silicon-rich amorphous SiN:H containing 13 at.% hydrogen (modeled as Si52N56H16), one Ar atom, at one cell's bottleneck, in a ring of 6 Si and 4 N atoms, centred 1.83 Å from the nearest atom of the undisturbed glass, closest contact Ar to N 2.42 Å, at the transition state by r2SCAN+rVV10 (remark: the glass is a bond-switching model) => harmonic wavenumber of the guest with the glass held still (highest mode) 390 cm-1, harmonic wavenumber of the guest with the glass held still (2nd highest mode) 280 cm-1